[r2SCAN meta-GGA] TbIr3B2 (P6/mmm, #191): permittivity at 633 nm (ε1) = 9.1, permittivity at 633 nm (ε2) = 18
[r²SCAN+rVV10] Y4BiSb2As (P2/m, #10): permittivity at 633 nm (ε1) = 8.4, permittivity at 633 nm (ε2) = 11
[r2SCAN meta-GGA] ScPdCu (I4mm, #107): permittivity at 633 nm (ε1) = 4.6, permittivity at 633 nm (ε2) = 6.7
[r2SCAN meta-GGA] NaCl3 (Pm-3n, #223): permittivity at 633 nm (ε1) = -5.2, permittivity at 633 nm (ε2) = 1.5